Computed values

| Compound | Symmetry | System | Method | Remark | Result |
|---|---|---|---|---|---|
| Ru4Co5Ir3 | C2 | - | MACE-MPA-0 (machine-learned potential) | - | maximum phonon frequency at Γ (simulation cell) 201.3 1/cm; alloy formation enthalpy from the Immm parent compounds RuCo2 and RuIr2 -9.418 meV/atom |
| Nb4AlGeC2 | P-6m2 | (11-20) surface plane, thickness t = 7.9 Å | hybrid DFT (HSE06) | - | calculated Eg 0.00 eV |
| Mn6Rh5Pd | Cmmm | (010) surface plane, thickness t = 19.1 Å | DFT (r2SCAN) | - | calculated Eg 0.00 eV |
| InGa2As3 | C2 | (100) surface, 6.1 Å film | hybrid DFT (HSE06) | - | mean nearest-neighbour (NN) spacing 2.480 Å; film thickness measured between the outermost atomic centers 4.498 Å; minimum nearest-neighbour distance 2.423 Å |
| CoPTe | Pca21 | (100) surface plane, thickness t = 5.8 Å | DFT-PBEsol | - | electron affinity χ 4.55 eV |
| ordered Cd0.375Zn0.625Te | P1 | - | DFT (r2SCAN) | - | lattice parameter along the a axis 4.430 Å; b lattice parameter 9.947 Å; unit-cell edge length c 11.76 Å |
| Zr3Al2O | P4132 | chlorine substituting for oxygen, 1 in every 4 substituted | WC | doubtful: it includes the strain energy of another functional's geometry | substitutional energy 3.94 eV |
| Nb3Co8Pt | P3m1 | hafnium substituting for niobium (next to 12 Co, 1 Nb and 3 Pt), 1 in every 9 substituted | DFT (r2SCAN) | not the ground state; doubtful | substitutional energy -0.79 eV |
| delta-MoN | P63mc | iron substituting for molybdenum (site 1 of 2), 1 in every 16 substituted | DFT-PBEsol | - | density of states within about 0.4 eV of the Fermi energy 0.432 states/eV per atom; spin polarization near the Fermi level 0.05 %; M_tot per cell 1.562 μB; largest single-site spin moment (m_max) 1.901 μB |
| FeSi-type CoSi | - | nickel substituting for silicon, 1 in every 16 substituted | DFT (r2SCAN) | - | substitutional energy 1.51 eV |
| G-phase MnAl12 | - | cadmium substituting for aluminum, 1 in every 24 substituted | DFT (r2SCAN) | - | lattice parameter along the a axis 7.454 Å; average distance from the impurity site to the 11 nearest atoms 2.833 Å; relative change in mean atomic volume 1.438 % |
| Rb4PtAs2 | C2/m | - | mTASK | - | calculated Eg 0.00 eV |
| ordered Cs0.5K0.5O | C2/c | neutral missing cesium atom, 32-atom supercell | DSH | doubtful: the cell's symmetry or starting geometry may have kept it from a lower structure | calculated largest gap near EF 3.031 eV; calculated energy of the lowest unoccupied state relative to the highest occupied state 1.100 eV; largest single-site spin moment (m_max) 0.254 μB |
| Mn2Fe5Al | I4/mmm | - | MACE-MPA-0 (machine-learned potential) | - | G_VRH 71.91 GPa; VRH-averaged elastic modulus E 184.4 GPa; C11 281.3 GPa; C12 25.22 GPa; C13 127.5 GPa; C33 154.8 GPa |
| Hf3Te2 | I4/mmm | 2D sheet, number of layers: 1 | r2SCAN+D3(BJ) | - | density of states within about 0.2 eV of the Fermi energy 0.396 states/eV per atom |
| Y2Zn3Ge | Fmmm | neutral missing yttrium atom (next to 4 Ge and 8 Zn), 36 atoms per supercell, pure elements as reference | DFT (r2SCAN) | - | energy of formation 3.29 eV |